rev-vdW-DF2//r2SCAN+rVV10 predicts that the reaction O-H* + O-PO(OMe)2* → (O)2PO(OMe)* + MeOH (later ligand exchange; following O-H* + PO(OMe)3 → O-PO(OMe)2* + MeOH; the grafted P is bonded to one O of the surface) on a-SiO2 (4.1 OH/nm²) (1.45 nm² cell) (remark: r2SCAN+rVV10 missed its lab check on barriers; one patch of a glass that a learned potential made) has an activation energy of 2.12 eV and an E_a,rev (from adsorbed products) of 1.60 eV.